{"compound": "SrZrO₃ in the perovskite structure with 1 H_i and 1 Zr-site Ga per 8 f.u.", "system": "lowest arrangement found, stress-free, space group P1, pseudocubic axes a ≤ b ≤ c, single domain at 0 K and fixed strain", "method": "DFT (PBEsol)", "remark": "the same calculation in r2SCAN+rVV10 missed its lab check; the cell is polar, so this may be a frozen ferroelectric's response", "mean static permittivity": 34.7, "static permittivity along a": 31.6, "static permittivity along b": 33.1, "static permittivity along c": 39.5}
{"compound": "monoclinic HfO₂", "space_group": "P2₁/c, no. 14", "system": "defect pair of a substitutional N impurity at the O site and a substitutional Sn impurity at the Hf site, charge +2, spin 1/2, on the O site with 3 Hf at a mean 2.08 Å, about C1 symmetry, nucleus: Hf with 6 O at 2.05 to 2.23 Å and 1 N at 2.24 Å, 2.24 Å from the atom with the most spin", "method": "r2SCAN on HSE06 geometries", "net spin on the atom (in its Voronoi cell) [electrons]": -0.006}
{"compound": "single F atom inserted into amorphous Ta₅₀C₂₅N₂₅", "system": "mean over cells, at the highest saddle of the easiest endless path", "method": "r2SCAN meta-GGA", "remark": "a learned potential made the glass", "distance from F to the nearest host atom [Å]": 2.08, "coordination number of F": 5}
{"compound": "α-Al₂O₃", "system": "Ni interstitial, neutral, averaged over directions", "method": "r2SCAN + T-matrix and Boltzmann transport", "remark": "this method missed its lab check", "threshold defect concentration (lowering the lattice thermal conductivity at 300 K by 10%) [cm⁻³]": 1.5e+19, "threshold defect concentration (lowering the lattice thermal conductivity at 300 K by 50%) [cm⁻³]": 2.1e+20}